Simulation summary

* hydroxyl-covered monoclinic HfO2(-111) with OH densities of 2.3 nm⁻² (terminal) and 2.3 nm⁻² (bridging), N atom (in C9H24HfN3O3; bonded to 2 C and Hf) of the adsorbed product of the step O-Hf(NEtMe)3* + O3 → O-Hf(NEtMe)2(NMeCHMe-OOOH)* (earlier: Hf(NEtMe)4 binds at O-H and loses NEtMe as HNEtMe), adsorption density 0.76 nm⁻²: r2SCAN on r2SCAN+rVV10 geometries (remark: the product may have lower forms) ground-state partial charge on N from Bader analysis -1.29 e, Bader charge on N in the core-hole state, including the charge of the hole -1.20 e, change in adsorbate Bader electron population from the ground state to the core-hole state (overestimates electron transfer) 0.20
* filled beta-Mn-type Mo3Pt2N, r2SCAN lattice parameters and atomic positions: r2SCAN + Boltzmann transport with a constant relaxation time (remark: this method missed its lab check on Hall coefficients for a constant mean free path) ordinary Hall effect (OHE) coefficient at 295 K (weak field, negative for electrons) -10.2 ×10⁻¹⁰ m³/C
* Ce-substituted InGaZnO4 (R3m, 11.1% of the Ga sublattice, 1.4×10²¹ cm⁻³), crystal with Ga and Zn in separate layers, periodic array of neutral dopants, at the undoped r2SCAN lattice, site symmetry m: DFT-r2SCAN (remark: not checked against measurements) net magnetisation per impurity atom 0.86 Bohr magnetons
* GaAl7N8 (Cm), interstitial C, an ordered alloy: DD-RSH-CAM (remark: a lower state may be missing; this method missed its lab check) (0/-1) defect level above the top of the valence band 4.13 eV, (0/-1) defect level below the bottom of the conduction band 1.86 eV, (-1/-2) defect level above the top of the valence band 5.09 eV, (-1/-2) defect level below the bottom of the conduction band 0.90 eV
* Si(001)-2×1 surface without adsorbates, gain peak (mostly the antisymmetric Si-H stretch of SiH3 bonded to Si) in the infrared difference spectrum (after less before, reacting groups only, field normal to the surface, 20 cm-1 line width) of the step SiH4(g) → SiH3* + H* (at the two atoms of one dimer (bare Si and bare Si)), A_cell = 2.4 nm²: r2SCAN+rVV10 (remark: not checked against measurements; this method's intensities are noisy on Si and Ge, and weak ones by twofold or more; the product may have lower forms) height-matched single-line IR intensity gained per simulation cell 15 km/mol
* bare Mo(110), inhibitor layer of trimethoxy(propyl)silane (bound by Si(nPr)(OMe)3 → SiC5H13O2* + CH2O* + ½ H2), 1.54 nm² cell, 0.7 molecules per nm²: r2SCAN+rVV10 (remark: the first product reacted further) mean Si–Mo bond distance between adsorbate and surface 2.51 Å, mean O–Mo bond distance between adsorbate and surface 2.22 Å, mean Bader charge summed over the atoms of a molecule's largest adsorbed fragment -0.41 e, inhibitor-induced change in the dipole moment of the cell, relative to the uninhibited surface, positive if its positive end points away from the surface 0.81 e Å
* LaBr2 + NH2 dissociation channel of the isolated LaBr2(NH2) molecule: ωB97M-V//ωB97X-D3(BJ) (remark: not checked against measurements) bond dissociation energy (BDE) at 0 K 4.35 eV
* the gas-phase reaction GaBr3 + H2S → GaBr2(SH) + HBr: ωB97M(2)//PBE0-D3(BJ) (remark: not checked against measurements) ΔH_298K for the reaction 29.2 kJ/mol
* gas-phase dissociative ionization e⁻ + Rh(Me-amd)(C2H4) → Rh(Me-amd) + C2H4⁺ + 2 e⁻, Me-amd: N,N'-dimethylacetamidinato: PBE0-D3(BJ)//ωB97X-D3(BJ) (remark: not checked against measurements; a ground state's spin is unsure) thermochemical reaction threshold ΔE(0 K) 12.28 eV
* methyl-terminated OSG (SiCOH) with Me/Si ≈ 0.67 (Si27C18O45H54 cell), reaction Si-CH3 + H2S → Si-SH + CH4 of one molecule with one Si-CH3 bond, one representative site, d(Si–C) = 1.84 Å, attacked Si bound to 3 O + 1 C, leaving C to 3 H + 1 Si, ∠Si–C–X = 111°, 111°, 111°: PBE0-D3(BJ) on r2SCAN+rVV10 geometries (remark: not checked against measurements; the glass is a bond-switching model) ΔE(free molecule + empty glass → pre-reaction complex) -0.13 eV
* bare TiSi2 (C54) (001), MoCl5 adsorbed on a full inhibitor layer of trimethoxy(propyl)silane (bound by Si(nPr)(OMe)3 → SiC5H13O2* + CH3O*; 1.3 per nm²), slab cell with a surface area of 1.57 nm²: optB88-vdW//r2SCAN+rVV10 (remark: not checked against measurements; includes a rearrangement of the surface; the inhibitors move aside, over an unknown barrier; the slab has a lower form) non-dissociative adsorption energy (negative if bound) -5.04 eV
* the reaction H2O* + O* → 2 OH* on Cu(111): harmonic transition-state theory on optB88-vdW//rev-vdW-DF2 (remark: the same calculation in rev-vdW-DF2 missed its lab check on barriers) common logarithm of the rate constant of the back reaction in s⁻¹ per site, at 300 °C and unit coverages 9.3
* low-density a-InGaZnO4 (ρ = 4.75 g/cm³), In atom (bonded to 5 O; to 6 O without the defect; 2.94 Å from the defect) at interstitial H (charge -1; as a hydroxyl; nearest metals Zn at 2.4 Å, In at 2.7 Å, In at 2.8 Å, Zn at 2.9 Å and In at 2.9 Å): DFT-r2SCAN (remark: such values missed their lab check, which had only other elements; a learned potential made the glass; metals trap two of the electrons, and in HSE06 such forms are almost never as stable as charge +1; includes a lasting rearrangement of the glass; the sign means little, as η is near 1) QCC C_Q for In-115 -86 MHz, EFG tensor asymmetry 0.96
* ionization equilibrium [TeF6(OH)]⁻ ⇌ H⁺ + [TeOF6]²⁻ in water: LC-ωPBE-D3(BJ)/SMD//B3LYP-D4 with no outer waters and a literature proton hydration energy (remark: the same calculation in ωB97M-V/SMD missed its lab check; the method's mean absolute error on like measurements is 4.1 log units) acid ionization constant (pK_a) at 25 °C 4.6
* GaN, hydrogen interstitial defect adjacent to a missing gallium atom, charge -1, spin 1/2, about C1 symmetry, nucleus: Ga with 4 N at 1.93 to 1.95 Å, 1.93 Å from the atom with the most spin: r2SCAN on HSE06 geometries ⁶⁹Ga quadrupole coupling constant 11.2 MHz, Voronoi spin population of the atom -0.006 electrons
* 2H-MoS2 (P63/mmc), interstitial N: r2SCAN+rVV10 d_min(N–S), q = 0 1.66 Å, d_min(N–S), q = -1 1.67 Å